Formula, System, Theory, Remark, Result
product complex of the gas-phase ligand exchange Cu(acac)2 + Zn(C2H5)2 → Cu(C2H5)(acac) + Zn(C2H5)(acac), doublet; acac: acetylacetonate, ωB97X-D3(BJ), -, entropy relative to the separated reactants at 298 K and 1 bar -173.9 J/(mol K); internuclear distance R(O–Zn) of the additional bond between the two reactant fragments 2.06 Å; O-Zn Mayer bond order (extra bond between the reactants) 0.26; overall charge on the first reactant's atoms by Hirshfeld (stockholder) partitioning 0.06 e; sum of atomic spin populations over the first reactant 0.70
aluminum arsenide AlAs, C on the Al site, r2SCAN with HSE06 band edges, this method missed its lab check, upper limit of the stable charge-state range 1 e; lower limit of the stable charge states -1 e